Q: What does r²SCAN with half a core hole give for a hydroxyl's O at interstitial H (charge +1) in amorphous Ga-Zn-O with Ga:Zn = 5:1 (remark: such values missed their lab check; a learned potential made the glass; some sites include a lasting rearrangement of the glass)?
A: The site-averaged O K-edge NEXAFS centroid for the 3 atoms with a first coordination shell of 2 Ga and 1 Zn (528–548 eV window, 1 eV broadening, calibrated to the experimental peak position of ZnO) is 540.19 eV, the site-averaged O K-edge NEXAFS centroid for the 4 atoms with a first coordination shell of 1 Ga and 1 Zn (528–548 eV window, 1 eV broadening, calibrated to the experimental peak position of ZnO) is 540.28 eV, the mean shift of the O K-edge absorption onset relative to the same atom in the defect-free structure (33 sites) is 1.92 eV, the shift in the O K-edge onset energy relative to the same atom in the defect-free structure, lowest value among 33 sites is 0.90 eV, the change in onset energy of an atom's O K-edge absorption on introducing the defect, highest of 33 sites is 3.08 eV and the standard deviation (1σ) of the O K-edge absorption onset shift over 33 sites is 0.49 eV.

Q: What does r²SCAN with a full core hole give for a hydroxyl's O at interstitial H (charge +1) in amorphous In-Ga-Zn oxide (In:Ga:Zn = 10:1:1) (remark: such values missed their lab check; a learned potential made the glass; some sites aren't minima in HSE06; some sites include a lasting rearrangement of the glass)?
A: The site-averaged O K-edge NEXAFS centroid for the 7 atoms with a first coordination shell of 2 In and 1 Zn (528–548 eV window, 1 eV broadening, calibrated to the experimental peak position of ZnO) is 539.24 eV, the centroid of the O K-edge X-ray absorption spectrum between 528 and 548 eV, broadened by 1 eV, aligned to the experimental peak of ZnO and averaged over the 13 sites where O is coordinated by 3 In is 539.32 eV, the mean shift of the O K-edge absorption onset relative to the same atom in the defect-free structure (28 sites) is 2.00 eV, the shift in the O K-edge onset energy relative to the same atom in the defect-free structure, lowest value among 28 sites is 1.07 eV, the change in onset energy of an atom's O K-edge absorption on introducing the defect, highest of 28 sites is 2.41 eV and the standard deviation (1σ) of the O K-edge absorption onset shift over 28 sites is 0.36 eV.